Computed values

crystal & space group & case & expt. & functional & result \\
\hline
GeSSe & P3m1 & - & GeSSe (α): density 4 g/cm³ & PBE+D3(BJ) & lattice constant a 3.511 Å; lattice constant c 5.840 Å; density 4.891 g/cm³; mean distance to the nearest neighbour 2.481 Å; mean distance from Ge to its 6 nearest neighbours 2.494 Å \\
InCu$_{3}$O$_{2}$ (indium copper oxide) & R-3m & (0001) surface plane, 6.5 Å thin film & - & PBEsol+D3(BJ) & ionization potential 4.78 eV \\
alpha-quartz germanium dioxide & - & neutral Ge vacancy defect (v$_\text{Ge}$), cell size N$_{atoms}$ = 27 & undoped GeO2 (hexagonal, quartz type, P3121): band gap 6.6 eV & GGA-PBE & calculated widest gap near the Fermi level 1.512 eV; calculated gap between filled and empty levels 0.290 eV \\
(11-20) CdHgSSe surface & P3m1 & 4.2 Å thin film & - & HSE & calculated band gap 2.77 eV \\